Ga3AsBi2 (P3m1, no. 156) (lattice fixed to that of Ga3AsSb2) was studied in HSE06 hybrid DFT, where its computed energy band gap equals 0.00 eV.
Zn2SnGeO6 (R3, no. 146) was studied in HSE06 hybrid DFT, where its computed energy band gap equals 3.81 eV.
ScAuO2 (R-3m, no. 166) was studied in HSE06 hybrid DFT, where its computed energy band gap equals 3.03 eV.
Within DFT (PBEsol), Mn5Si (Cmmm, no. 65) (pressurized to 8 GPa) is found to have a computed energy band gap of 0.00 eV.
Within HSE06 hybrid DFT, Fr2Ag5AuS4 (C2/m, no. 12) is found to have a computed energy band gap of 2.79 eV.
Within HSE12, Y2ZrTaAs2 (Immm, no. 71) is found to have a computed energy band gap of 0.00 eV.
Ta4CuPtAl4 (Amm2) was studied in HSE12, where its computed energy band gap equals 0.00 eV.
Within DFT (PBEsol), CsAuMgTe2 (Cmme, no. 67) (+3% equibiaxial strain in (010), other strain components zero) is found to have a computed energy band gap of 1.99 eV.
Within TASK, MgTeO4 (I-4, no. 82) is found to have a computed energy band gap of 4.90 eV.
Within DFT (PBEsol), Zn2SnS4 (I-4, no. 82) is found to have a computed energy band gap of 1.40 eV.
lithium orthoniobate (Li3NbO4) (I4/mmm, no. 139) (pressurized to 6 GPa) was studied in HISS+SOC, where its computed energy band gap equals 3.29 eV.
Within HSE06 hybrid DFT, Pb4STe3 (C2/m, no. 12) (+0.75% uniaxial strain parallel to [010]) is found to have a computed energy band gap of 1.11 eV.